Calculated properties

We ran r2SCAN+rVV10 on the band of the O-H stretch of weakly hydrogen-bonded OH bonded to Si (one mode per cell) at the reacting site after the step O-H* + O-Si(nPr)Cl2* → (O)2Si(nPr)Cl* + HCl (earlier: Si(nPr)Cl3 binds at O-H and loses Cl as HCl) on amorphous SiO2 with 4.1 OH per nm² (1.5 nm² cell) (remark: such values missed their lab check in r2SCAN+rVV10; one small patch, and a learned potential made the glass; the product may have lower forms) and found that its wave number (harmonic) is 3782 1/cm and its ω_harm (D in place of H) is 2754 1/cm. We ran r2SCAN on r2SCAN+rVV10 geometries on an F atom (bonded to Si, and to Hf of the surface) of intact adsorbed SiF4 on monoclinic HfO2 (-111) surface after fluorination (18.3 × 10¹⁴ F atoms/cm²) (adsorbed at an areal density of 0.76/nm²) (remark: the surface is metastable, as it has a lower form) and found that its ground-state Bader charge of F is -0.83 e, its atoms-in-molecules (AIM) charge on F with the core vacancy present and its charge counted is -0.02 e and its change in adsorbate Bader electron population from the ground state to the core-hole state (overestimates electron transfer) is 0.07.